Computed values

crystal, space group, theory, result
C2H4B7N7, Pm, r2SCAN+rVV10, shear modulus 75 GPa; Young's modulus 184 GPa
silver titanium niobium oxide (AgTi6Nb3O20), C2, HSE06, volume 12.2 Å³ per atom
Sc2In2Te3Se, R-3m, r2SCAN, net magnetic moment 0.00 μB per atom
ordered Ta0.75Nb0.25, Pm-3n, "r2SCAN, intrinsic part, bands filled at 300 K", spin Hall conductivity in r2SCAN -111 ħ/e S/cm; spin Hall conductivity in r2SCAN with the spin along its own flow 0 ħ/e S/cm